Pd substituting for Pt (site 2 of 3) in La3Pt4 (R-3) (1 in 16) was studied in AM05, where its near-Fermi-level density of states (DOS, window half-width ≈ 0.4 eV) equals 0.506 states/eV per atom.
TiCoNi<sub>6</sub> intermetallic (P4/mmm) was studied in r2SCAN, where its near-Fermi-level density of states (DOS, window half-width ≈ 0.4 eV) equals 0.817 states/eV per atom, its spin polarization near the Fermi level equals -68.07 %, its highest spin moment of any atom equals 2.173 Bohr magnetons and its atomic orbital magnetic moment (most magnetic element) equals 0.074 Bohr magnetons.
Within HSE06, Pd4Ni2Ge2Si (Amm2) is found to have a near-Fermi-level density of states (DOS, window half-width ≈ 0.4 eV) of 0.200 states/eV per atom.
Within r2SCAN-L, a neutral vacant ruthenium site (Va<sub>Ru</sub>) in barium titanium ruthenium oxide Ba<sub>2</sub>TiRuO<sub>6</sub> (P4/mmm) (40-atom supercell) is found to have a near-Fermi-level density of states (DOS, window half-width ≈ 0.4 eV) of 0.405 states/eV per atom.
Within HSE06, a lithium-for-zinc substitution (Li<sub>Zn</sub>) in Ba<sub>2</sub>PtCuZn<sub>6</sub> intermetallic (R-3m) (1 in every 18 substituted) is found to have a near-Fermi-level density of states (DOS, window half-width ≈ 0.4 eV) of 0.446 states/eV per atom.
Within v2-sregTM, a lead-for-silver substitution (Pb<sub>Ag</sub>) in Mg<sub>5</sub>RhAg intermetallic (P4/mmm) (1 in every 4 substituted) is found to have a near-Fermi-level density of states (DOS, window half-width ≈ 0.4 eV) of 0.404 states/eV per atom.
Neutral tin on the hafnium site (Sn<sub>Hf</sub>) in HfSnS<sub>2</sub>Te<sub>2</sub> (P3m1) (24-atom supercell) was studied in HSE06+D3(BJ), where its near-Fermi-level density of states (DOS, window half-width ≈ 0.4 eV) equals 0.182 states/eV per atom.
Within r2SCAN+SOC, a neutral vacant selenium site (Va<sub>Se</sub>) in barium bismuth selenide Ba<sub>4</sub>BiSe<sub>2</sub> (I4<sub>1</sub>/amd) (28-atom supercell) (remark: doubtful: the average over energy may be far from the value at the Fermi level itself, and can even change the other way) is found to have a near-Fermi-level density of states (DOS, window half-width ≈ 0.4 eV) of 0.727 states/eV per atom.